Computed values

Within r²SCAN, R3m InGaZnO$_{4}$ with 25% of the Zn atoms replaced by Ta (3.1×10²¹ cm⁻³) (crystalline, Ga and Zn in distinct layers, ordered neutral dopants, lattice constants fixed at pristine r2SCAN values, dopant site symmetry m, SOC neglected) (remark: the same calculation in HSE06 missed its lab check; another form is close in energy, and other methods may prefer it) is found to have an electron optical mass of 0.835 m_0 and an intraband plasma frequency of 3.18 eV. InAs (F-43m) with Si on 1.56% of the In sites (2.8×10²⁰ cm⁻³) (periodic array of neutral dopants, at the undoped r2SCAN+rVV10 lattice, no spin-orbit coupling) was studied in LAK on r2SCAN geometries (remark: the same calculation in HSE06 missed its lab check; the sampled k-points may miss some valleys), where its electron optical mass equals 0.248 m_0 and its intraband plasma frequency equals 1.24 eV. cubic In$_{2}$O$_{3}$ (Ia-3) doped with 1.9×10²¹ cm⁻³ H (4.17% of the O sites) (neutral dopants in a periodic supercell, undoped r2SCAN lattice parameters, without SOC) was studied in HSE06 on r2SCAN geometries (remark: this method missed its lab check), where its electron optical mass equals 0.511 m_0 and its intraband plasma frequency equals 2.27 eV. R3m InGaZnO$_{4}$ with 25% of the Zn atoms replaced by Sc (3.1×10²¹ cm⁻³) (crystal with separate Ga and Zn layers, neutral dopants in a periodic supercell, undoped r2SCAN lattice parameters, without SOC) was studied in TASK on r2SCAN geometries (remark: the same calculation in HSE06 missed its lab check), where its electron optical mass equals 0.654 m_0 and its intraband plasma frequency equals 2.54 eV. Within TASK on r2SCAN geometries, cubic SiC (3C, F-43m) with 3.7% of the silicon atoms replaced by tellurium (1.8×10²¹ cm⁻³) (periodic doping, neutral charge state, lattice vectors held at pristine r2SCAN values, -43m symmetry at the dopant, SOC off) (remark: the same calculation in HSE06 missed its lab check; another form is close in energy, and other methods may prefer it) is found to have an electron optical mass of 0.431 m_0 and an intraband plasma frequency of 3.39 eV. ZnO (P63mc) with I on 6.25% of the O sites (2.6×10²¹ cm⁻³) (periodic array of neutral dopants, at the undoped r2SCAN lattice, no spin-orbit coupling) was studied in LAK on r2SCAN geometries (remark: the same calculation in HSE06 missed its lab check; the mass is rough, as the band is strongly mixed), where its electron optical mass equals 0.601 m_0 and its intraband plasma frequency equals 2.46 eV.